DFT results

PET-OMat-S (machine-learned potential) gives GaRhZr$_4$ (space group No. 97) a bulk modulus K of 110 GPa. DFT-PBEsol gives ordered AgIn$_{0.5}$Ga$_{0.5}$Se$_2$ (space group No. 121) a bulk modulus K of 57 GPa. DFT-r2SCAN gives InCsSe (space group No. 63) a bulk modulus K of 22 GPa. PET-OMAD-S (machine-learned potential) gives Pb$_4$MgTe$_2$S$_2$Se (space group No. 12) a bulk modulus K of 48 GPa.